HSE06 on r2SCAN geometries run on amorphous In-Ga-Zn-O (In:Ga:Zn = 1:2:1), O atom (bonded to 2 Ga and 1 Zn at 1.84 to 2.06 Å), undefected host, quenched structure no. 2 (remark: such values missed their lab check; a learned potential made the glass) finished: nuclear quadrupole coupling constant C_Q of ¹⁷O = 4.50 MHz
DFT (r2SCAN) run on amorphous InGaZnO4 of low density (5.53 g/cm³), O atom (bonded to 1 In and 2 Ga; 2.97 Å from the defect) at an O vacancy holding one H (charge -1; as H on metal; the missing O was bonded to 1 Ga and 2 Zn; nearest metals Ga at 1.8 Å, Zn at 2.1 Å, Zn at 2.6 Å, In at 2.9 Å and Ga at 3.1 Å) (remark: such values missed their lab check; a learned potential made the glass; the structure isn't a minimum in HSE06; it may ionize in a larger cell; metals trap two of the electrons, and in HSE06 such forms are almost never as stable as charge +1; includes a lasting rearrangement of the glass) finished: nuclear quadrupole coupling constant C_Q of ¹⁷O = 5.96 MHz, asymmetry parameter η of the electric field gradient tensor = 0.16
HSE06 on r2SCAN geometries run on amorphous InZnO_x (In/Zn = 1/1), O atom (bonded to 4 In; 3.99 Å from the defect) at interstitial H (charge +1; as a hydroxyl; nearest metals Zn at 2.2 Å, Zn at 2.3 Å, In at 2.4 Å, Zn at 2.8 Å and In at 2.9 Å) (remark: such values missed their lab check; a learned potential made the glass) finished: nuclear quadrupole coupling constant C_Q of ¹⁷O = 2.61 MHz
HSE06 on r2SCAN geometries run on amorphous In-Ga-Zn-O (In:Ga:Zn = 4:2:3), O atom (neighbours Zn at 1.94 Å (which has 4 O), Ga at 2.06 Å (5 O), Zn at 2.12 Å (5 O), In at 2.30 Å (5 O); 3.25 Å from the defect) at an O vacancy (charge 0; the missing O was bonded to 3 In and 1 Zn; nearest metals In at 1.8 Å, Zn at 1.8 Å, In at 2.5 Å, In at 3.1 Å and Zn at 3.6 Å) (remark: such values missed their lab check; a learned potential made the glass) finished: nuclear quadrupole coupling constant C_Q of ¹⁷O = -2.41 MHz, asymmetry parameter η of the electric field gradient tensor = 0.32